crystal; space group; system; functional; ρ [g/cm^3]; mean nearest-neighbour distance [Å]; lattice parameter a [Å]; lattice parameter b [Å]; lattice parameter c [Å]
TiSi2O6; C222; P2 ordering, 33% unlike pairs; DFT (PBE); 2.310; 1.676; 5.303; 9.156; 11.85